{"formula": "Co₂MnNi₅", "sg": "Cmmm", "xc": "GGA-PBEsol", "E_form [eV/atom]": 0.00}
{"formula": "Hf₂N₃W₂", "sg": "Imm2", "case": "-1% (010) biaxial strain", "xc": "r²SCAN", "DOS within ~0.2 eV of E_F [states/eV per atom]": 0.472, "strain energy per atom [meV per atom]": 5.384, "average in-plane stress (σ_xx + σ_yy)/2 (tensile > 0) [GPa]": -7.150}
{"formula": "Ba2In7Sn", "sg": "P-4m2", "xc": "PBEsol+D3(BJ)", "DOS within ~0.2 eV of E_F [states/eV per atom]": 0.303}
{"formula": "CuNi₂Sn₂", "sg": "P3m1", "case": "cell parameters taken from Ni₂AuSn₂", "xc": "GGA-PBEsol", "DOS within ~0.2 eV of E_F [states/eV per atom]": 0.379}